DFT results

| formula | system | functional | remark | E − [0.667 E(rutile TiO2) + 0.333 E(rutile GeO2)] [meV per formula unit] |
|---|---|---|---|---|
| a (001) superlattice of rutile TiO2 and GeO2 | 2 and 1 cation planes in turn, stress-free | LDA | not checked against measurements | 76.8 |